| formula | system | method | remark | result |
|---|---|---|---|---|
| H interstitial in amorphous In-Zn-O (In:Zn = 1:5) | 150-atom cell, configuration 2 | r²SCAN | a learned potential made the glass; not checked against measurements; the RPA puts such levels lower in energy; the trap may ionise in a larger cell | +1/-1 transition level depth below the conduction band edge, from the global-minimum site of each charge state -1.37 eV |
| hydrogen interstitial defect in amorphous In-Ga-Zn oxide of metal composition In:Ga:Zn = 3:1:1 | 168-atom cell, configuration 8 | HISS | a learned potential made the glass; not checked against measurements | Ec − E(+1/-1) between the ground-state sites of the two charge states (q = -1: hydride only) -0.89 eV |